{"compound": "SrCa7Zn8O16", "space_group": "Cm", "method": "r²SCANh", "calculated band gap with spin-orbit coupling [eV]": 3.58, "density [g/cm³]": 4.94, "energy above competing phases [meV/atom]": 40}
{"compound": "Ga3Ir2Sr", "space_group": "#63", "method": "r²SCAN", "bulk modulus [GPa]": 112}
{"compound": "Hg3ZnS4", "space_group": "I-42m", "method": "r²SCAN+rVV10", "volume [Å³ per atom]": 23.8}
{"compound": "(118) Ga7CuAs6Te2 surface", "space_group": "#115", "method": "r²SCAN", "surface energy [J/m²]": 0.60}